Simulation summary

We ran r²SCAN on SrLiSb (P-6m2, no. 187) and found that its D_calc is 4.151 g cm⁻³, its average nearest-neighbor distance ⟨d_NN⟩ is 2.982 angstrom, its cell length a is 4.686 angstrom, its lattice parameter c is 4.551 angstrom and its mean bond length between the Sb site and its 3 nearest neighbours is 2.705 angstrom.